Calculated properties

When a (001) slab of ScVSb [#62] (12.6 Å film) is calculated with r2SCAN, the electron work function is 3.7 eV.
We ran HSEsol on the (11-20) surface of Rh2NiAl4 [R-3m] (10.3 Å film) and found that its electron work function is 4.8 eV.